First-principles data

formula & space group & case & functional & remark & enthalpy with the P21/c phase taken as zero [meV per atom] \\
\hline
TiO₂ & Pca2₁, No. 29 & at a pressure of 10 GPa & PBEsol & doubtful: it includes the strain energy of another functional's geometry & 30.33 \\